Calculated properties

At the TM level, Yb2CoNi3Si4 (C222, orthorhombic) (remark: doubtful: it includes the strain energy of another functional's geometry) shows a formation energy referenced to the I4/mmm phases of YbNi2Si2 and YbCo2Si2 of 7.031 meV/atom.